First-principles data

a bilayer of H-MoSeTe (Te-Mo-Se from the bottom) on H-MoSeTe (Se-Mo-Te from the bottom) in AbA BaB stacking (stacking sequence read from the bottom up, capital letters denote anions) was studied in DFT (LDA) (remark: not checked against measurements), where its valence band maximum relative to the vacuum above equals -5.680 eV and its conduction band minimum relative to the vacuum above equals -4.614 eV.
a BP–MoSSe bilayer in AbA Ba stacking, with BP on the S face of MoSSe (Se-Mo-S from the bottom) (site order bottom to top, uppercase = anion, coherently strained layers) was studied in r2SCAN+rVV10 (remark: not checked against measurements), where its valence band maximum relative to the vacuum above (at K) equals -5.359 eV, its share of the valence band maximum on layer 1 from the bottom equals 1 %, its share of the valence band maximum on layer 2 from the bottom equals 99 %, its conduction band minimum relative to the vacuum above (at K) equals -4.360 eV, its share of the conduction band minimum on layer 1 from the bottom equals 100 % and its share of the conduction band minimum on layer 2 from the bottom equals 0.00 %.
a bilayer of GaSe-type GaInTe2 (Te-Ga-In-Te from the bottom) in AbbA CbbC stacking (sites lettered from the bottom, anions in capitals) was studied in rev-vdW-DF2 (remark: not checked against measurements), where its valence band maximum relative to the vacuum above equals -5.229 eV and its conduction band minimum relative to the vacuum above equals -4.497 eV.
Within optB86b-vdW, a parallel bilayer of MgBr2 on GaSe in AbbA CaB stacking (sites lettered from the bottom, anions in capitals, strained to a common lattice) (remark: not checked against measurements) is found to have a valence band maximum relative to the vacuum above of -5.791 eV and a conduction band minimum relative to the vacuum above of -3.957 eV.
a bilayer of MoSiGeN4 (N-Si-N-Mo-N-Ge-N from the bottom) on MoSi2N4 in AbBcBbA CbBaBbC stacking (site order bottom to top, uppercase = anion, coherently strained layers) was studied in rev-vdW-DF2 (remark: not checked against measurements), where its valence band maximum relative to the vacuum above equals -6.034 eV and its conduction band minimum relative to the vacuum above equals -4.514 eV.
Within DFT (LDA), a GaInSSe2 monolayer of the α-In2Se3 structure type, stacked Se-Ga-S-In-Se upward from the bottom (initialized polar with the tetrahedrally coordinated metal underneath the octahedrally coordinated one, then relaxed) (remark: not checked against measurements) is found to have a valence band maximum relative to the vacuum above of -6.255 eV and a conduction band minimum relative to the vacuum above of -5.827 eV.
Within r2SCAN+rVV10, a bilayer of SnSSe (S-Sn-Se from the bottom) on PtSe2 in AbC AcB stacking (sites lettered from the bottom, anions in capitals, strained to a common lattice) (remark: not checked against measurements) is found to have a valence band maximum relative to the vacuum above (at 0.38 of the way from Γ to K) of -5.542 eV, a share of the valence band maximum on layer 1 from the bottom of 92 %, a share of the valence band maximum on layer 2 from the bottom of 8 %, a conduction band minimum relative to the vacuum above (at M) of -5.077 eV, a share of the conduction band minimum on layer 1 from the bottom of 2 % and a share of the conduction band minimum on layer 2 from the bottom of 98 %.
Within rev-vdW-DF2 with spin-orbit coupling, a parallel bilayer of GaS in AbbA BccB stacking (under a vertical pressure of 2 GPa, sites lettered from the bottom, anions in capitals) (remark: not checked against measurements) is found to have a valence band maximum relative to the vacuum above (at 0.17 of the way from Γ to K) of -6.010 eV, a share of the valence band maximum on layer 1 from the bottom of 49 %, a share of the valence band maximum on layer 2 from the bottom of 51 %, a conduction band minimum relative to the vacuum above (at M) of -4.103 eV, a share of the conduction band minimum on layer 1 from the bottom of 53 % and a share of the conduction band minimum on layer 2 from the bottom of 47 %.
Within r2SCAN+rVV10, a monolayer of NbOCl2 isostructural with NbOI2 (-2% equibiaxial strain, relaxation seeded with a polar structure) (remark: not checked against measurements; it has no polar well) is found to have a valence band maximum relative to the vacuum above (at S) of -6.322 eV and a conduction band minimum relative to the vacuum above (at Y) of -5.285 eV.
a bilayer of GaSe-type Ga2SSe (S-Ga-Ga-Se from the bottom) on GaSe in AbbA BaaB stacking (sites lettered from the bottom, anions in capitals, strained to a common lattice) was studied in optB86b-vdW (remark: not checked against measurements), where its valence band maximum relative to the vacuum above equals -5.578 eV and its conduction band minimum relative to the vacuum above equals -4.089 eV.
a bilayer of GaSe-type GaInS2 (S-In-Ga-S from the bottom) on SnS2 in AbC BaaB stacking (sites lettered from the bottom, anions in capitals, strained to a common lattice) was studied in r2SCAN+rVV10 (remark: not checked against measurements), where its valence band maximum relative to the vacuum above (at 0.28 of the way from Γ to K) equals -6.333 eV, its share of the valence band maximum on layer 1 from the bottom equals 14 %, its share of the valence band maximum on layer 2 from the bottom equals 86 %, its conduction band minimum relative to the vacuum above (at M) equals -4.824 eV, its share of the conduction band minimum on layer 1 from the bottom equals 98 % and its share of the conduction band minimum on layer 2 from the bottom equals 2 %.
Within r2SCAN+rVV10, an AbA–BcB–CaC–BcB–CaC–BcB-stacked 6-layer MoS2 slab (stacking sequence read from the bottom up, capital letters denote anions) (remark: not checked against measurements) is found to have a valence band maximum relative to the vacuum above (at Γ) of -5.476 eV, a share of the valence band maximum on layer 1 from the bottom of 2 %, a share of the valence band maximum on layer 2 from the bottom of 14 %, a share of the valence band maximum on layer 3 from the bottom of 31 %, a share of the valence band maximum on layer 4 from the bottom of 30 % and a share of the valence band maximum on layer 5 from the bottom of 20 %.